Computed values

According to r²SCAN, a Zn atom (neighbours O at 1.86, 1.88 and 1.89 Å; nearest metal Zn at 2.98 Å; 2.13 Å from the defect) at an O vacancy (charge +2; the missing O was bonded to 4 Zn; nearest metals Zn at 1.8 Å, Zn at 2.1 Å, Zn at 2.4 Å, Zn at 2.5 Å and Ga at 3.0 Å) in amorphous Ga-Zn oxide (Ga:Zn = 1:1) (remark: such values missed their lab check; a learned potential made the glass) has a quadrupole coupling C_Q of ⁶⁷Zn of 55.2 MHz and a field-gradient asymmetry η of 0.33.

According to RPBE//rev-vdW-DF2, the reaction CH<sub>2</sub>C(C)C(CH<sub>3</sub>)CO* + O* → CHC(C)C(CH<sub>3</sub>)CO* + OH* on the Ru(10-15) surface (remark: the barrier may be far too high, as the path may not begin at the reactant's lowest pose) has an activation barrier from the separately adsorbed reactants of 2.11 eV.

According to r2SCAN+rVV10, a surface O atom (bonded to 2 Hf, and to C of the adsorbate; accepting an H bond from O; 0.3 Å below the adsorbate-free surface's top heavy atom) beside intact adsorbed CO2 on amine-functionalized monoclinic HfO<sub>2</sub>(001) bearing 3.8 bridging NH<sub>2</sub> and 3.8 bridging OH groups per square nanometer (surface concentration Γ = 0.95 nm⁻²) (remark: the surface is metastable, as it has a lower form; at best metastable, as a reacted form is lower) has a shortest bond length O-Hf of 2.16 Å, a longest bond length O-Hf of 2.18 Å, a bond length O-C (to the adsorbate) of 1.44 Å and a hydrogen-bond length from H to its acceptor (accepted from O) of 1.71 Å.

At the r2SCAN ΔSCF on r2SCAN+rVV10 geometries level, an Ir atom (in a molecule with no bond to the surface; bonded to 9 C) of intact adsorbed (1,3-cyclohexadiene)(methylcyclopentadienyl)iridium on hydroxylated α-cristobalite SiO<sub>2</sub>(101) (single silanols, 4.9 OH/nm²) (surface concentration Γ = 0.61 nm⁻²) (remark: its lab check passed, but had no case like this; its calibration, in a metal, may not carry over; less sure for a transition metal in a compound) shows a core-level Ir 4f7/2 binding energy (from the vacuum level of the adsorbate-free surface, calibrated to one measured line) of 66.78 eV.

At the rev-vdW-DF2 level, the band of the bend of OH bonded to Si (mixed with the antisymmetric Si-N stretch of NH bonded to two Si; Si-O stretch of OH bonded to Si; the higher in wavenumber of 2 such; one mode per cell) at the reacting site after the step O-H* + HfCl4 → O-HfCl3* + HCl on β-Si<sub>3</sub>N<sub>4</sub>(0001) (OH: 6.0 nm⁻², NH: 6.0 nm⁻²) (1.5 nm² per periodic cell) (remark: such values missed their lab check in r2SCAN+rVV10; the product may have lower forms) shows a harmonic wavenumber of 962 cm-1.

According to DD-PBE0 on HSE06 geometries, a Ta interstitial defect in corundum (alumina) (charge +2, spin 1/2, about Ci symmetry, nucleus: Ta with 6 O at 2.08 to 2.11 Å and 2 Al at 2.33 Å, part of the defect and with the most spin) (remark: this charge is never the stable one) has a net spin on the atom (in its Voronoi cell) of 0.685 electrons.

According to ωB97M-V//ωB97X-D3(BJ), gaseous W(vtms)(CO)3 (name: tricarbonyl(vinyltrimethylsilane)tungsten) (remark: not checked against measurements) has an adiabatic ionization energy of 6.84 eV.

According to binary-encounter-Bethe (BEB) theory on G0W0 levels//ωB97X-D3(BJ), gaseous CHFBr (name: bromofluoromethyl radical) (remark: not checked against measurements) has an electron energy at the peak of the ionization cross section of 78 eV.

According to r²SCAN, θ-CuAl<sub>2</sub> (211) twin boundary with Zn replacing Al (solute coverage 1.36 atoms/nm²) (remark: may include another fault beside the boundary) has a shortest Zn-Cu distance of 2.45 Å, a shortest Zn-Al distance of 2.54 Å, a Bader charge of the Zn solute of -0.48 e and an expansion normal to the boundary, relative to the clean one of -0.01 Å.

At the PBEsol on r2SCAN geometries level, an added silver atom in amorphous SiO<sub>2</sub> of normal density made by bond switching (q = 0, ensemble mean over amorphous models, lowest-energy site in each) (remark: not checked against measurements; the glass is a bond-switching model) shows a solution energy (against bulk Ag) of 2.95 eV and a solution energy (against a free Ag atom) of -0.13 eV.

At the transition-state theory on RPBE with r2SCAN+rVV10's prefactor level, a single Zn atom adsorbed at an A-type, square-microfaceted step of Ag(111) (remark: the same calculation in r2SCAN+rVV10 missed its lab check on barriers; the prefactor is assumed, and may be tenfold off) shows a rate per path of descending the step by exchange (25 °C) of 9.4e+08 s⁻¹, a rate per path of descending the step by exchange (100 °C) of 4.2e+09 s⁻¹, a rate per path of descending the step by exchange (250 °C) of 2.3e+10 s⁻¹ and a rate per path of descending the step by exchange (400 °C) of 5.8e+10 s⁻¹.

According to RPBE//rev-vdW-DF2, adsorbed SiH<sub>3</sub>N(CH<sub>3</sub>)<sub>2</sub> on Si-terminated Mo<sub>3</sub>Si(110) carrying 7.4 pre-adsorbed Br per nm² (slab cell with a surface area of 1.35 nm²) (remark: the same calculation in rev-vdW-DF2 missed its lab check on clean surfaces; it binds differently on the clean surface) has a change in adsorption energy from the clean surface (positive if weaker) of 1.27 eV.